formula & symmetry & case & theory & remark & result \\
\hline
2H-WSe2 & P63/mmc & interstitial Cr & HSE06 & - & shortest Cr–Se bond length, q = +2 2.54 Å; shortest Cr–Se bond length, q = +1 2.59 Å \\
alpha-GeSe & Pnma & substitutional Cr impurity at the Ge site (CrGe) & r2SCAN+rVV10 & this charge state isn't settled & shortest Cr–Se bond length, q = +1 2.51 Å; Cr displacement from the ideal lattice site, charge state +1 0.79 Å; shortest Cr–Se bond length, q = 0 2.55 Å; Cr displacement from the ideal lattice site, charge state 0 0.75 Å; shortest Cr–Se bond length, q = -1 2.63 Å; Cr displacement from the ideal lattice site, charge state -1 0.88 Å \\